We ran r2SCAN meta-GGA on Ca₃Ni₂Ge₃ (space group Cmcm, No. 63) and found that its unscreened Drude ħω_p is 3.43 eV, its smallest principal value of unscreened ħω_p is 2.54 eV, its energy of the lowest-lying plasmon is 14.27 eV, its LSPR quality factor −ε′/ε″ (λ = 633 nm) is 0.16, its solar absorptivity of the opaque material is 48 % and its T_vis of a 10 nm film is 35 %.

When PuOsB₄ (space group Cmmm, No. 65) is calculated with r2SCAN meta-GGA, the largest local spin moment inside an integration sphere is 4.29 μB.

We ran r2SCAN meta-GGA on FrCm(SO₄)₂ (space group P3̄, No. 147) and found that its Cm 6d orbital occupancy per atom is 1.1, its center of gravity of occupied Cm 6d states relative to the valence band edge E_v is -4.61 eV, its Cm 5f orbital occupancy per atom is 7.1, its center of gravity of occupied Cm 5f states relative to the valence band edge E_v is -0.73 eV, its S 3p orbital occupancy per atom is 1.2 and its DOS-weighted average of E − E_VBM over occupied S 3p states is -6.39 eV.

We ran r2SCAN meta-GGA on Mn₂TaGa (space group P4/mmm, No. 123) and found that its single-crystal elastic constant C11 is 236 GPa, its single-crystal elastic constant C12 is 49.6 GPa, its single-crystal elastic constant C13 is 117 GPa, its single-crystal elastic constant C33 is 177 GPa, its single-crystal elastic constant C44 is 111 GPa and its single-crystal elastic constant C66 is 55.5 GPa.

We ran r2SCAN meta-GGA on Pb₈Cd(BO₃)₆ (space group R3̄, No. 148) and found that its Pugh's ratio B/G is 3.38, its speed of sound (longitudinal) is 2.86 km s⁻¹, its transverse sound velocity is 1.32 km s⁻¹, its average sound velocity is 1.48 km s⁻¹, its Debye temp. is 177 K and its κ_min is 0.49 W/(m K).

We ran r2SCAN meta-GGA on BaRhZn₂Ge (space group P4/mmm, No. 123) and found that its cell volume per atom is 22.6 Å³/atom.

We ran r²SCAN+rVV10 on Rb₂PmSmTe₄ (space group P2/m, No. 10) and found that its Rb 4p orbital occupancy per atom is 6.0, its DOS-weighted average of E − E_VBM over occupied Rb 4p states is -11.06 eV, its Pm 5d orbital occupancy per atom is 1.8, its Sm 5d orbital occupancy per atom is 1.8, its Te 5s orbital occupancy per atom is 1.7 and its DOS-weighted average of E − E_VBM over occupied Te 5s states is -9.93 eV.

When C₁₀H₉BrCuNS (space group P1̄, No. 2) is calculated with r²SCAN+rVV10, the compression modulus is 12 GPa.

When Hf5VFe4 (space group P4/mmm) is calculated with r2SCAN meta-GGA, the Hf 5d orbital occupancy per atom is 3.1, the occupied Hf 5d band centre relative to E_F is -2.19 eV, the V 3d orbital occupancy per atom is 3.8, the occupied V 3d band centre relative to E_F is -1.53 eV, the Fe 3d orbital occupancy per atom is 6.9 and the occupied Fe 3d band centre relative to E_F is -1.53 eV.

When CuAg₁₄In (space group Amm2, No. 38) is calculated with r2SCAN meta-GGA, the plasma frequency is 7.27 eV, the Fermi-surface rms average of v_F is 11.6 ×10⁵ m/s, the figure of merit ρ_0λ is 11.4 ×10⁻¹⁶ Ω m², the ħω_p,min is 7.10 eV, the largest principal plasma frequency is 7.44 eV and the ρλ product along the best axis is 11.0 ×10⁻¹⁶ Ω m².

We ran r2SCAN meta-GGA on Mg₂Pd₃Zn₄ (space group C2/m, No. 12) and found that its Pd 4d orbital occupancy per atom is 9.6, its occupied Pd 4d band centre relative to E_F is -3.25 eV, its Zn 3d orbital occupancy per atom is 10 and its occupied Zn 3d band centre relative to E_F is -7.52 eV.

When Nb2RhIr9 (space group P4/mmm) is calculated with r2SCAN meta-GGA, the average interband ε₂ between 800 and 2500 nm is 63.

When Cs₂MnZr₃O₈ (space group R3m, No. 160) is calculated with r²SCAN+U, the magnetic moment per atom is 0.00 μ_B/atom.

When Ba₃SrSb₃ (space group P2₁3, No. 198) is calculated with r²SCAN+rVV10, the Ba 5p orbital occupancy per atom is 6.0, the occupied Ba 5p band centre relative to E_F is -13.12 eV, the Sb 5s orbital occupancy per atom is 1.8, the occupied Sb 5s band centre relative to E_F is -7.73 eV, the Sb 5p orbital occupancy per atom is 4.8 and the occupied Sb 5p band centre relative to E_F is -0.85 eV.

We ran r2SCAN meta-GGA on Th2MgRuTl (space group P21/m) and found that its cell volume per atom is 26.5 Å³/atom.

When La₂CoZnC (space group P4/mmm, No. 123) is calculated with r²SCAN + spin-orbit coupling, the orbital magnetic moment of cobalt with spins along c is 0.078 μB and the local orbital moment on Co for spin quantisation along the a axis is 0.048 μB.

When Ba₃Pu₄O₁₂ (space group Im3̄, No. 204) is calculated with r2SCAN meta-GGA, the magnetic moment per atom is 0.00 μ_B/atom.

When C₃H₆N₇NaO₂ (space group C2/c, No. 15) is calculated with r²SCAN+rVV10 shifted to the HSE06 gap, the RI (long-wavelength limit) is 1.65, the optical dielectric constant is 2.73, the real refractive index (589 nm) is 1.68, the optical birefringence (λ → ∞) is 0.361, the Δn at 589 nm is 0.388 and the V-number is 37.

When Sr2Ag3Sn5 (space group Ibam) is calculated with r2SCAN meta-GGA, the plasma frequency is 3.42 eV, the Fermi-surface rms average of v_F is 7.20 ×10⁵ m/s, the figure of merit ρ_0λ is 33.2 ×10⁻¹⁶ Ω m², the ħω_p,min is 1.65 eV, the largest principal plasma frequency is 4.84 eV and the ρλ product along the best axis is 17.6 ×10⁻¹⁶ Ω m².

When Pd6Sn2Te (space group P-62m) is calculated with r2SCAN meta-GGA, the single-crystal elastic constant C11 is 209 GPa, the single-crystal elastic constant C12 is 136 GPa, the single-crystal elastic constant C13 is 109 GPa, the single-crystal elastic constant C33 is 138 GPa and the single-crystal elastic constant C44 is 38.4 GPa.

We ran r2SCAN meta-GGA on Mg₄RhAu₃ (space group P4/mmm, No. 123) and found that its nearest-neighbour bond length d(Mg–Rh) is 2.69 Å and its nearest-neighbour bond length d(Mg–Au) is 2.82 Å.

We ran r²SCAN+rVV10 on LaY₂Bi₂ (space group P4/mbm, No. 127) and found that its compression modulus is 58 GPa.

We ran r2SCAN meta-GGA on ScRuCu₂ (space group P4/mmm, No. 123) and found that its unscreened Drude ħω_p is 3.88 eV, its energy of the lowest-lying plasmon is 13.53 eV, its solar absorptivity of the opaque material is 41 %, its T_vis of a 10 nm film is 15 %, its hyperbolic window width is 0.00 eV and its average interband ε₂ between 800 and 2500 nm is 30.

When SrMnOSe (space group P2₁/m, No. 11) is calculated with r2SCAN meta-GGA, the ⟨q_Bader⟩(Sr) is 1.58 e, the ⟨q_Bader⟩(Mn) is 1.12 e, the ⟨q_Bader⟩(O) is -1.41 e and the ⟨q_Bader⟩(Se) is -1.28 e.